DFT results

rhombohedral CoO<sub>3</sub>Tc in R3c by r2SCAN → calculated band gap 0.97 eV
orthorhombic Ni<sub>2</sub>O<sub>4</sub>Pt in Cmmm by r2SCAN+U → maximum magnetic moment on an individual atom 1.69 Bohr magnetons, magnetization 0.00 T, energy gain of the FM state over the most stable alternative spin configuration -84 meV per magnetic atom
tetragonal BiK<sub>2</sub>O<sub>6</sub>Ta in P4/mbm by HSE06 → calculated band gap 0.61 eV
LiU6Be2 in P6/mmm by r2SCAN → elastic shear modulus 176 GPa, modulus of elasticity in tension 387 GPa